[r2SCAN] CaTaN2 (space group R-3m): average volume per atom = 12.0 Å^3/atom